CdTa2O6 (space group Cc)
functional: r²SCAN
heat of formation: -2.72 eV/atom

kalsilite (KAlSiO4) (space group P63, hexagonal)
functional: PBE
heat of formation: -2.77 eV/atom
experiment: formation enthalpy = -2111.8 kJ/mol (kalsilite, 298 K)

Ce2Rh3Ga (space group R-3m)
functional: r²SCAN
shear modulus: 45 GPa
elastic modulus (E): 121 GPa

Cl1 Fe1 O1 (space group Pmmn, orthorhombic)
functional: r²SCAN+rVV10
maximum local magnetic moment: 3.73 μB
saturation magnetic polarisation Js: 0.00 T
energy of the lowest non-ferromagnetic order relative to the ferromagnetic state: -183 meV per magnetic atom

Na1 O6 Sc1 Si2 (space group Pbcn, orthorhombic)
functional: DD-r²SCANH
calculated electronic band gap: 9.09 eV

Nd1 O4 Sb1 (space group P21/c, monoclinic)
functional: r²SCAN+rVV10
mass density: 6.92 g cm⁻³
energy above the convex hull of competing phases: -62 meV atom⁻¹

Au2 In4 Np2 Y3 (space group Pbam, orthorhombic)
functional: PBEsol
mean atomic volume: 23.5 Å3/atom

H1 N1 O1 Si1 (space group Pna21, orthorhombic)
functional: r²SCAN
magnetization M: 0.00 μB/atom

Cr2 F6 Na1 (space group P-31c, trigonal)
functional: PBE
heat of formation: -2.54 eV/atom

S1 Se1 Sn1 (space group P3m1, trigonal)
functional: HSE06
calculated smallest direct gap: 2.22 eV
mass density: 4.58 g cm⁻³
energy above the convex hull of competing phases: 14 meV atom⁻¹

Cs3Fe2W9O30 (space group P1)
functional: r²SCAN+U
mass density: 6.52 g cm⁻³
energy above the convex hull of competing phases: 53 meV atom⁻¹

Cs2PdBr5 (space group Cmcm)
functional: HSE06
calculated electronic band gap: 0.00 eV